We ran r²SCAN on P substituting for Al at the coincidence interface of Al3Sc(111) with Si-terminated 3C-SiC(111) (substitutional at the Al site under greatest compression, 1.16 nm² per solute, 4:13 supercell matching, rotation 13.9°, in-plane strain in SiC of 4.1% and 4.1%) (remark: not checked against measurements; an idealized interface, with no sites tried inside the SiC) and found that its solute binding energy relative to a substitutional site in bulk Al3Sc, negative if bound is -0.65 eV.